First-principles data

r2SCAN+rVV10 run on trigonal Bi3PbTe2 (P-3m1) finished: net spin moment = 0.00 μ_B/atom
HSE06 hybrid DFT run on Gd2W2MoO12 (P212121) (remark: the magnetic order is undecided) finished: net spin moment = 0.00 μ_B/atom
r2SCAN+U+rVV10 run on triclinic BCu2F7 (P-1) finished: theoretical density = 3.68 g cm⁻³, energy relative to competing phases = 42 meV/atom
r2SCAN's bands fitted to HSE06's (with spin-orbit coupling) run on trigonal Cd3STe2 (P3m1) finished: bandgap of the input band structure (HSE06 with SOC) = 0.70 eV
HSE06 hybrid DFT run on Ga4SiS4 (I-4) finished: mean atomic volume = 22.3 Å^3/atom
r2SCAN+U run on monoclinic Nb3O8V3 (Cm) finished: theoretical density = 5.94 g cm⁻³, energy relative to competing phases = 122 meV/atom
r2SCAN meta-GGA run on Be2In2Si2O7 (Pc) finished: calculated Kane parameter E_p for the transition across the lowest direct bandgap = 1.57 eV
r2SCAN meta-GGA run on hexagonal NbSe2Zr (P-6m2) finished: mean atomic volume = 18.9 Å^3/atom